Calculated properties

We ran r2SCAN ΔSCF on a Zr atom (bonded to 6 O at 2.04 to 2.21 Å; bonded to the added O; 3.1 Å into the monoclinic ZrO2(010) from the electrode's outer plane) at interstitial O (4.3 Å into the monoclinic ZrO2(010) from the electrode's outer plane) in a stack of TiN(001)/m-ZrO2(010)/TiN(001) stack with 5.5 extra O atoms per nm² (remark: atoms' shifts narrowly missed their lab check; one small model of the interface; includes a wider rearrangement of the stack; a final state screened by an electron from the metal, up to 1 eV under the poorly screened one; the oxide's binding energies are probably too high) and found that its difference of the Zr 3d binding energy from that of gaseous ZrF4 (the solid's counted from the Fermi level, and the gas's from the vacuum level) is -9.17 eV.